First-principles data

Calculations on dissolved Y in ZrB2 (P6/mmm) (rich limits set by the pure elements or spontaneous vacancies, ignoring other compounds) with PBEsol on r2SCAN geometries (remark: the same calculation in r2SCAN missed its lab check; may not be converged with the cell's size; this route is in doubt) yield an equilibrium activation energy for diffusion by the Zr vacancy mechanism, relative to its most stable site (Zr-rich limit) of 11.97 eV and an activation energy for Zr-vacancy-mediated diffusion at equilibrium under B-rich conditions, referenced to the most stable site of 8.73 eV.